We ran r²SCAN+rVV10 on TiO2 in the rutile structure with Mg on 1 of the Ti sites and 1 O site left vacant in 8 formula units (most stable configuration found, (110)-oriented film pseudomorphic on RuO2, P1 symmetry) (remark: not checked against measurements; for one orientation of the dopants; the film keeps a shear from its dopants' order) and found that its in-plane strain imposed via the basal lattice parameter (positive = tensile) is -2.88 % and its imposed in-plane lattice strain via the c-axis length (+ = tensile) is 4.16 %.
We ran r²SCAN on a single additional B atom in CoSi2 (Fm-3m, cubic) (in a Co site, the original Co pushed off it) (remark: probably only metastable against splitting into two defects) and found that its point-defect relaxation volume from a 192-site supercell calculation is 0.9 Å^3, its d_min(defect–Si) is 2.26 Å and its Bader charge of the B defect atom is -1.27 e.
When cleavage along a (100) plane doped with Zr at Ti sites in TiN (Fm-3m, cubic) (2.79 Zr/nm² (1 per 4 in-plane primitive cells), charge-neutral cell, cleavage between planes 2.12 Å apart, Ti and N outermost on both faces, Zr in the intact crystal before cleaving) is calculated with r²SCAN, the net Bader charge of zirconium is 2.08 e, the minimum Zr-N distance is 2.171 Å and the expansion perpendicular to the sheet is 0.11 Å.
We ran RPBE on rescaled r²SCAN geometries on a freestanding 2.95-nm-thick (10-11)-oriented thin film of Re (P6_3/mmc, hexagonal) (28-atomic-layer slab, Re-terminated on both sides with an unrelaxed first interlayer spacing of 0.35 Å) and found that its N(EF) is 0.849 states/(eV atom).
When the reaction GeH4(g) + NH2* → NH(GeH3)* + H2(g) (exchange with a surface group; the two bonds swap partners) at a surface Al atom on otherwise H-covered AlN(0001) (H on three top atoms in four, a neighbouring Al bears H, 1.00 nm² cell) is calculated with HSE06-D3(BJ)//r²SCAN+rVV10 (remark: not checked against measurements; the surface rearranged as it relaxed), the adsorption energy before reaction (negative if bound) is -0.94 eV, the reaction energy from separated reactants to separated products is 0.26 eV, the E_rxn with the gaseous product still adsorbed, relative to the separated reactants is -0.15 eV and the product desorption energy is 0.41 eV.
We ran LAK on r²SCAN geometries on an O atom (bonded to 3 In; 3.34 Å from the defect) at an O vacancy holding two H (charge 0; as two H on metals; the missing O was bonded to 3 In; nearest metals In at 1.8 Å, In at 2.3 Å, In at 2.4 Å, In at 3.1 Å and In at 3.3 Å) in In-Zn-O in the amorphous phase (In:Zn at. ratio 5:1) (remark: such values missed their lab check; a learned potential made the glass) and found that its ¹⁷O QCC (C_Q) is 4.41 MHz.
We ran r²SCAN on HSE06 geometries on the H-H pair (H_{i}–H_{i}) in c-BN (charge +1, spin 1/2, about C3v symmetry, nucleus: B with 2 H at 1.31 to 1.42 Å and 3 N at 1.50 to 1.51 Å, 1.31 Å from the atom with the most spin) (remark: this charge is never the stable one; in a test radical the isotropic part was over 25% off the all-electron value) and found that its isotropic component of the boron-11 hyperfine interaction is 66.1 MHz and its ¹¹B anisotropic hyperfine constant b (A∥ = a + 2b) is 27.1 MHz.
When the reaction Mo(acac)3* + O* → Mo(acac)2* + CH3C(O)2CHC(CH3)O* on Mo(110) precovered with 6.8 O per nm² (1.75 nm² cell, acac: acetylacetonate) is calculated with RPBE//rev-vdW-DF2 (remark: a lower path, on which other bonds change too, may exist; the clean surface's cell may differ in width; the clean surface's value is doubtful), the change in apparent activation energy relative to the clean surface, both measured from the gas phase is 2.31 eV.
We ran r²SCAN+rVV10 on rev-vdW-DF2 geometries on an ordered monolayer of the carboxylic acid C19H38O2 (R-COOH → RCOO* + ½ H2, R = octadecyl) on bare Nb(110) (remark: not checked against measurements; a small difference, which magnifies errors; at one density or more, a carboxylate has bent over, and binds through its carbon too) and found that its incremental reaction energy per added molecule (3.72 → 4.34 nm⁻², negative if exothermic) is -3.6 eV and its incremental reaction energy per added molecule (4.34 → 5.21 nm⁻², negative if exothermic) is -4.1 eV.
When a shorted capacitor of wurtzite AlN (0001) between Ru(0001) electrodes (8 cation planes thick, hcp Ru strained to fit the film, abrupt single-domain model, with 1/3 N removed for each outermost cation at its top interface, polarized away from the top interface) is calculated with PBEsol on r²SCAN+rVV10 geometries (remark: not checked against measurements), the out-of-plane internal field E_int in the film (positive if parallel to the polarization) is 4.4 MV/cm.
We ran ωB97X-D3(BJ) on the product complex of the gas-phase ligand exchange Ir(CH2CHCHCH2)Cp + Al(CH3)3 → Ir(CH2CHCHCH2)(CH3) + Al(CH3)2Cp (S = 0) and found that its S − S(separated reactants) at 298 K and 1 bar is -188.6 J/(mol K), its internuclear distance R(Ir–Al) of the additional bond between the two reactant fragments is 2.47 Å, its Ir–Al Mayer BO (additional inter-reactant bond) is 0.54 and its net charge of the first reactant fragment from Hirshfeld population analysis is 0.18 e.
We ran ωB97M-V/SMD//B3LYP-D4 on the first transition state in the aqueous cleavage of the Al-N bond of Al(OH)2(H2O)-NHAl(OH)2(H2O) (a cluster model of AlN) by H2O2 (keeping its O-O bond) (3 further explicit waters, etchant at 1 mol/L, a path on which the metal first binds the new group; at this point: Al-O forms and 2 H transfers) and found that its Wiberg index of the scissile Al–N bond to the leaving group is 0.46, its IAO charge on the central Al atom is 1.44 e, its IAO partial charge of the leaving nitrogen atom is -1.03 e and its forming-bond Al–O Wiberg index is 0.33.
We ran r²SCAN+rVV10 on the etch step (*N)3Si(NH2) + HCl(g) → (*N)2SiCl(NH2) + *NH (HCl breaking the Si-N back bond) on (10-10) surface of β-Si3N4 terminated by NH2 (4.5 nm⁻²) and NH (4.5 nm⁻²) (1.32 nm² slab model) and found that its slab HOMO energy vs. vacuum before the reaction step is -4.84 eV, its pre-reaction lowest unoccupied energy level of the slab with respect to vacuum is -0.72 eV and its Δμz per cell (surface with adsorbed products − initial surface, z pointing out of the surface) is 0.03 e Å.
When an O atom (bonded to 2 In and 1 Zn; 2.39 Å from the defect) at an O vacancy holding one H (charge -1; as H on metal; the missing O was bonded to 4 In; nearest metals In at 1.8 Å, In at 2.1 Å, In at 2.5 Å, In at 2.5 Å and Ga at 3.4 Å) in amorphous In-Ga-Zn oxide (In:Ga:Zn = 4:1:1) is calculated with r²SCAN (remark: such values missed their lab check; a learned potential made the glass; it may ionize in a larger cell; metals trap two of the electrons, and in HSE06 such forms are almost never as stable as charge +1), the ¹⁷O QCC (C_Q) is 5.58 MHz and the EFG asymmetry parameter η is 0.72.
We ran HSE on the As-N pair (As_{N}–N_{i}) in GaN (spin magnetic moments of 1 and 0 μB in charge states +2 and +1, respectively) (remark: it has rearranged away from the named sites; one charge is never the lowest (negative U); the pair isn't bound at some charges) and found that its mass-weighted displacement ΔQ between charge states +2 and +1 is 1.97 amu^½ Å and its maximum ionic displacement between the +2 and +1 charge states is 0.13 Å.
When an F atom (in BF2; bonded to B) of reacted BF3 (split into BF2 (on Hf and O) and F (on Hf)) on clean monoclinic HfO2(001) surface (surface coverage 0.95 nm⁻²) is calculated with r²SCAN ΔSCF on r²SCAN+rVV10 geometries (remark: not checked against measurements; the surface is metastable, as it has a lower form; other products may be lower), the F 1s binding energy shift relative to F bonded to B in gas-phase BF3 is -3.54 eV, the initial-state term of ΔEB(F 1s) relative to F attached to B in BF3 gas is -1.84 eV and the final-state contribution to the F 1s core-level shift relative to F bonded to B in gas-phase BF3 is -1.70 eV.